Computed values

Task: estimate the HISS result for a Si dangling bond (backed by three Si) near the interface of HfSiO4 on Si(001) (0.5 Å into the Si from interface 2, the lower (001) face of Si against HfSiO4, total charge 0, reaction: Si• + H2O → Si-OH + H) (remark: one path at one site in one model; the released atom ends up bonded, not free; an end point may not be fully relaxed; not checked against measurements).
Answer: FS energy referenced to the separated reactants, neutral dangling bond and gas-phase H2O -0.28 eV

Q: What does DFT-r2SCAN give for a Si dangling bond (backed by two Si and one Ge, a model of the Pb1 centre) near the interface of SiO2/Si0.5Ge0.5(001) strained to Si (1.0 Å into the Si0.5Ge0.5 from interface 1, total charge 0, reaction: Si• + H2O → Si-OH + H) (remark: one path at one site in one model; the released atom ends up bonded, not free; an end point may not be fully relaxed; the products have a lower arrangement; the end differs between HSE06 and r2SCAN; not checked against measurements)?
A: The FS energy referenced to the separated reactants, neutral dangling bond and gas-phase H2O is 0.51 eV.